DFT results

* tetragonal Ba3Zr2O6 (I4/mmm): r2SCAN meta-GGA bulk modulus B 99 GPa
* Heusler Co2ZrAl: r2SCAN meta-GGA bulk modulus B 150 GPa